When the N<sub>2</sub>Nb<sub>2</sub>Zr (10-10) surface (P6<sub>3</sub>/mmc) is calculated with r2SCAN, the surface energy σ is 2.08 J/m².
When Ba2Ru2O7 (Ima2) is calculated with HSE06, the theoretical lowest direct bandgap is 1.54 eV.
We ran r2SCAN on O<sub>4</sub>RuTi (P-42<sub>1</sub>m) and found that its density is 5.60 g cm⁻³ and its cohesive energy E<sub>c</sub> is 5.94 eV atom⁻¹.
When Ta3Al3Bi4 (I-43d) is calculated with r2SCAN+rVV10, the ΔH<sub>f</sub> is 0.77 eV atom⁻¹.
We ran r2SCAN+U on Mg3GeO5 (R-3m) (no spin) and found that its atomic volume is 9.9 Å3/atom.
When CY<sub>5</sub> (I4/m) is calculated with r2SCAN, the atomic volume is 29.0 Å3/atom.
When Cr<sub>2</sub>MnO<sub>8</sub> (P-3) is calculated with r2SCAN+U+rVV10 (remark: the magnetic order is undecided), the magnetic moment is 0.27 μ_B/atom.
When SrIr2O5 (Pm) is calculated with r2SCAN, the atomic volume is 11.9 Å3/atom.
When Nb<sub>2</sub>OTe<sub>2</sub> (P4/mmm) is calculated with r2SCAN+rVV10, the theoretical bandgap energy is 0.00 eV.
We ran r2SCAN on CaMnHf2Se6 (C2/m) (remark: the magnetic order is undecided) and found that its magnetic moment is 0.17 μ_B/atom.
We ran r2SCAN on the BeCo<sub>2</sub>Ti (001) surface (P4/mmm) and found that its surface energy σ is 2.63 J/m².
We ran r2SCAN on MgNbO3 (R3c) and found that its highest magnetic moment on any atom is 0.50 μ_B, its μ_0M_s is 0.21 T, its magnitude of the spin polarization at the Fermi level is 100 % and its E(lowest non-FM order) − E(FM) is 47 meV per magnetic atom.